First-principles data

subsurface H_i in Rh(111), 1.8 hydrogen atoms per nm², in the most stable of the sites lying 2.15 to 4.3 Å under the surface | BEEF-vdW on rescaled rev-vdW-DF2 geometries | dissociative absorption energy of gaseous H2 per H atom (negative for exothermic uptake): 0.48 eV
subsurface C_i in W(100), 1.2 carbon atoms per nm², in the most stable of the sites lying 2.15 to 4.3 Å under the surface | r²SCAN+rVV10 on rescaled rev-vdW-DF2 geometries (remark: the same calculation in rev-vdW-DF2 missed its lab check on pure metals) | C incorporation energy referenced to gaseous CH4 minus 2 H2 (negative means exothermic): 2.96 eV | ΔE vs. C(ads): 3.06 eV
interstitial Cl in the subsurface of Co/Si-terminated CoSi2(110), 1.2 chlorine atoms per nm², in the most stable of the sites lying 2.15 to 4.3 Å under the surface | rev-vdW-DF2 (remark: this method missed its lab check on pure metals; metastable, as a structure with a displaced host atom lies over 1 eV lower) | ΔE_abs = E(host + Cl) + ½ E(H2, gas) − E(host) − E(HCl, gas): 4.68 eV | ΔE vs. Cl(ads): 5.77 eV
subsurface interstitial F under the N-terminated ε-TaN(10-11) surface, 1.2 F atoms/nm², most stable site 2.15 to 4.3 Å deep | RPBE on rescaled rev-vdW-DF2 geometries (remark: the same calculation in rev-vdW-DF2 missed its lab check on pure metals) | ΔE_abs = E(host + F) + ½ E(H2, gas) − E(host) − E(HF, gas): 2.06 eV | ΔE vs. F(ads): 4.29 eV
subsurface interstitial S under the Al/Ru-terminated RuAl(110) surface, 1.3 S atoms/nm², most stable site up to 2.15 Å deep | RPBE on rescaled rev-vdW-DF2 geometries (remark: the same calculation in rev-vdW-DF2 missed its lab check on pure metals; metastable, as a structure with a displaced host atom lies over 1 eV lower) | E_abs (S reference: H2S(g) − H2(g), exothermic if < 0): 3.33 eV | ΔE vs. S(ads): 5.08 eV
subsurface P_i in Ru(10-11), 1.5 phosphorus atoms per nm², in the most stable of the sites lying 2.15 to 4.3 Å under the surface | r²SCAN+rVV10 on rescaled rev-vdW-DF2 geometries (remark: the same calculation in rev-vdW-DF2 missed its lab check on pure metals; metastable, as a structure with a displaced host atom lies over 1 eV lower) | solution energy of phosphorus with respect to gaseous PH3 less 3/2 H2 (exothermic negative): 2.85 eV | ΔE vs. P(ads): 5.96 eV
subsurface N_i in Nb(110), 1.6 nitrogen atoms per nm², in the most stable of the sites lying 2.15 to 4.3 Å under the surface | r²SCAN+rVV10 on rescaled rev-vdW-DF2 geometries (remark: the same calculation in rev-vdW-DF2 missed its lab check on pure metals) | solution energy of nitrogen with respect to gaseous NH3 less 3/2 H2 (exothermic negative): -1.96 eV | ΔE vs. N(ads): 0.04 eV
H in a subsurface interstitial site of stepped Mo(321), 1.8 hydrogen atoms per nm², in the most stable of the sites lying 2.15 to 4.3 Å under the surface | rev-vdW-DF2 | dissociative absorption energy of gaseous H2 per H atom (negative for exothermic uptake): 0.56 eV